DFT results

crystal, case, method, remark, "log10 of the net rate per site in s⁻¹ at 150 °C, for this reaction in the absence of competing ones", "log10 of the net rate per site in s⁻¹ at 250 °C, for this reaction in the absence of competing ones", "log10 of the net rate per site in s⁻¹ at 350 °C, for this reaction in the absence of competing ones"
bare Ru(0001), "reaction [C6H9]* + RuO4 → [C6H9]O2RuO2* at a full inhibitor layer of 1-hexyne (bound by BuCCH → C6H9* + ½ H2; 6.3 per nm²), less one molecule per cell,, 1.57 nm² cell, gas at 10 Pa", transition-state theory on r2SCAN+rVV10, "not checked against measurements; from a constrained structure, not a true saddle; the adsorbed precursor is ionized, so this holds only at about one per cell; the rate leaves out the wait in a deeper state, so may be far too fast; the top may be a constrained point on the way into the layer; with estimated vibrations", 4.3, 4.2, 4.1